Mg at an Ti site in a-TiB2, avg. over sites
functional: RPBE on r²SCAN geometries
remark: not checked against measurements; a learned potential made the glass; sites were chosen for an easy hop of the host's atom
attractive interaction energy with a neighbouring Ti vacancy (negative if repulsive): 0.14 eV

Sb on Ti's site in amorphous Ti47N33O20, mean over sites
functional: r2SCAN
remark: not checked against measurements; a learned potential made the glass; some hops differ from the host atom's; only 2 sites gave a value; sites were chosen for an easy hop of the host's atom
attractive interaction energy with a neighbouring Ti vacancy (negative if repulsive): 0.90 eV